At the HSE06 on r2SCAN geometries level, a Zn atom (neighbours O at 2.01, 2.06, 2.07, 2.10 and 2.46 Å; nearest metal In at 3.05 Å; 1.76 Å from the defect) at an O vacancy (charge +1; the missing O was bonded to 2 In and 2 Zn; nearest metals Zn at 1.8 Å, In at 2.0 Å, Zn at 2.1 Å, In at 2.4 Å and Ga at 3.4 Å) in amorphous InGaZnO4 cooled from the melt at 270 K/ps (remark: not checked against measurements; a learned potential made the glass; it may ionize in a larger cell; the isotropic part lacks core polarization; this form is never the stable one in HSE06) shows a Fermi contact term a_iso for ⁶⁷Zn of 70.2 MHz, a ⁶⁷Zn hyperfine tensor eigenvalue closest to zero of 65.7 MHz, a ⁶⁷Zn hyperfine coupling A_yy (intermediate-magnitude principal value) of 68.6 MHz and a principal ⁶⁷Zn HFCC (largest in magnitude) of 76.2 MHz.